First-principles data

We ran DFT-HSE06 on an O vacancy near the interface of SiO₂ on relaxed Si₀.₅Ge₀.₅(001) (z = 0.0 Å into a-SiO₂ (z = 0 at interface 1), bonding neighbors: 2 Si) (remark: one site in one model; one charge is only metastable; this method missed its lab check) and found that its Et − Ev (0/-1), Si₀.₅Ge₀.₅ is 3.38 eV, its CTL (0/-1) depth below the Si₀.₅Ge₀.₅ CBM is -2.45 eV, its defect level (0/-1) above EV of a-SiO₂ is 7.65 eV, its depth of the (0/-1) defect level below the conduction band edge of amorphous SiO₂ is -0.18 eV, its Et − Ev (0/-2), Si₀.₅Ge₀.₅ is 2.28 eV and its CTL (0/-2) depth below the Si₀.₅Ge₀.₅ CBM is -1.35 eV.